Crystal; System; Method; Remark; Result
reaction MoCp(CO)2(NO)* → Mo(CO)2(NO)* + (Cp)* on Mo(111); -; rev-vdW-DF2; "this method missed its lab check; it probably has a faster way to split"; "activation energy from the adsorbed reactant 0.75 eV; transition-state energy relative to the gas-phase reactant -4.74 eV"
reaction Ru(C2H5)Cp(CO)2* → RuCp(CO)2* + C2H5* on Ru(0001) precovered with 1.9 (Cp) per nm²; 1.59 nm² surface supercell; optB88-vdW//rev-vdW-DF2; the same calculation in rev-vdW-DF2 missed its lab check on clean surfaces' barriers; "activation energy from the adsorbed reactant 0.75 eV; transition-state energy relative to the gas-phase reactant -1.95 eV; E_TS(covered) − E_TS(clean), both relative to the gas phase 0.20 eV"